Crystal, System, Theory, Remark, Quadrupole coupling C_Q of ¹⁷O [MHz]
amorphous InGaZnO4 (cooled at 3 K/ps), "O atom (bonded to 1 In, 1 Ga and 1 Zn; 2.79 Å from the defect) at an O vacancy (charge +2; the missing O was bonded to 1 In, 1 Ga and 2 Zn; nearest metals Zn at 2.1 Å, Zn at 2.2 Å, Ga at 2.2 Å, In at 2.3 Å and Ga at 2.9 Å)", LAK on r²SCAN geometries, such values missed their lab check; a learned potential made the glass, 5.60